Computed values

1. one V atom adsorbed on free-standing monolayer h-BN perforated by a six-atom (one-ring) hole: r²SCAN+rVV10 (remark: not checked against measurements; the atom falls into the opening, which then holds it; leaving the opening costs more) permeation barrier across the sheet, referenced to the landing site 0.00 eV
2. an extra Ta atom in amorphous TaB2, relaxed from the largest voids, mean over sites: PBEsol on r²SCAN geometries (remark: not checked against measurements; a learned potential made the glass) formation energy with μ_Ta = E(bulk Ta) -0.29 eV
3. low-density non-crystalline InGaZnO<sub>4</sub> (mass density 5.24 g/cm³), O atom (bonded to 2 In and 2 Ga; 3.32 Å from the defect) at interstitial H (charge -1; as H on metal; nearest metals Ga at 1.6 Å, In at 2.0 Å, Ga at 2.9 Å, Ga at 3.1 Å and Ga at 3.1 Å): r²SCAN (remark: not checked against measurements; a learned potential made the glass; usually not the lowest form at this charge; without the cell's charged background, about 0.2 eV higher per unit of positive charge; with the core hole its sign may differ) initial-state oxygen 1s core-electron binding energy minus its mean value in the film without defects 0.16 eV, initial-state contribution to the O 1s binding energy shift, referenced to the same atom with no defect present -0.46 eV
4. pristine RuAl(110), surface Ru atom (bonded to 6 Al and 4 Ru, and to Cl of the adsorbate; level with the adsorbate-free surface's top heavy atom; one of 2 alike) beside reacted NbCl5 (split into Cl3Nb (on Al and Ru) and 2 × Cl (on Al and Ru)), 1.00 nm⁻² coverage: RPBE ΔSCF on r²SCAN+rVV10 geometries (remark: its lab check passed, but had no case like this; its calibration, in a metal, may not carry over; other products may be lower) binding energy of the Ru 3d5/2 photoemission line (zero at the Fermi level, calibrated using one measured line) 278.70 eV
5. cubic CaF<sub>2</sub> (space group Fm-3m), Ge<sub>Ca</sub> defect: r²SCAN nearest-neighbour Ge–F distance, charge state -3 2.29 angstrom, off-center displacement of Ge (charge state -3) 1.07 angstrom, nearest-neighbour Ge–F distance, charge state -4 2.37 angstrom, off-center displacement of Ge (charge state -4) 1.12 angstrom
6. 4H-SiC, Au<sub>Si</sub> defect, 4H polytype, neutral defect on the hexagonal Si site with 3 unpaired electrons: HSE06 (remark: from a small supercell, whose images affect the defect strongly) Au–C distance to the 3 nearest C neighbors 2.11 angstrom, force constant k of the Au–C stretch (3 nearest C atoms) 7.3 eV/Å², 4th shortest Au–C interatomic distance 2.12 angstrom, Au–C stretching force constant for the 4th nearest C atom 6.4 eV/Å²
7. reaction Ru(CH3)Cp(CO)2(g) + 8 CH3CH(CH3)OH(g) → Ru(s) + 8 CH3C(CH2)OH(g) + 2 CO(g) + 6 CH4(g): ωB97M(2) with measured sublimation enthalpies (remark: the same calculation in ωB97M-V missed its lab check) Δ<sub>r</sub>H(298 K) 4.39 eV
8. BH<sub>2</sub> on Cl/Mo(110) at an Cl precoverage of 8.9 atoms/nm², cell cross-section 1.12 nm^2: RPBE//rev-vdW-DF2 (remark: the same calculation in rev-vdW-DF2 missed its lab check on clean surfaces; the layer rearranges into a higher form than its reference, and a lower one may exist) formation energy (reference species: BH<sub>3</sub>(g), H<sub>2</sub>(g)) -0.46 eV, ΔE<sub>ads</sub> relative to the clean surface (positive = weaker adsorption) 1.59 eV
9. hexagonal MoP (space group P-6m2), Co dissolved, rich conditions defined by equilibrium with the elemental solids or by vacancy formation energies falling to zero, other intermetallic or compound phases disregarded: PBEsol on r²SCAN geometries (remark: the same calculation in r2SCAN missed its lab check) activation energy for Mo-vacancy-mediated diffusion at equilibrium under Mo-rich conditions, referenced to the most stable site 6.21 eV, equilibrium activation energy for diffusion by the Mo vacancy mechanism, relative to its most stable site (P-rich limit) 4.69 eV
10. diamond (C), B<sub>i</sub> defect, charge +1, Cs but nearly C2v symmetry, atom: the defect's B, with 3 C as neighbours: r²SCAN (remark: the structure may be metastable in r2SCAN) single-atom spring constant k<sub>max</sub> along the stiffest direction with all other atoms clamped 79.6 eV/Å², intermediate principal value of the onsite force-constant tensor Φ<sub>ii</sub> (all other atoms clamped) 51.3 eV/Å², smallest eigenvalue of the on-site force-constant matrix with all other atoms held fixed 10.7 eV/Å²
11. Br-doped ZnO (P63mc, 2.78% of O sites substituted, 1.2×10²¹ cm⁻³), periodic neutral impurities, r2SCAN lattice of the undoped host, spin-orbit coupling neglected: r²SCAN (remark: not checked against measurements) E<sub>V</sub>(doped) − E<sub>V</sub>(undoped) with the host cores aligned 0.002 eV, unfolded weight at the valence band edge E<sub>v</sub> 92 %, Br share of the VB edge 0.4 %, E<sub>C</sub>(doped) − E<sub>C</sub>(undoped) with the host cores aligned 0.011 eV, unfolded spectral weight of the conduction band minimum 97 %, Br share of the CB edge 0.9 %
12. Cp adsorbed on Rh(111) precovered with 9.9 O per nm², cell cross-section 1.01 nm^2: RPBE//rev-vdW-DF2 (remark: the same calculation in rev-vdW-DF2 missed its lab check on clean surfaces; the search may have missed a lower arrangement of the layer) formation energy (reference species: CH<sub>4</sub>(g), H<sub>2</sub>(g)) 7.29 eV, ΔE<sub>ads</sub> relative to the clean surface (positive = weaker adsorption) 1.75 eV